1. YAu2Zn3 (#191): DFT (r2SCAN) computed electronic band gap Eg with SOC included 0.00 eV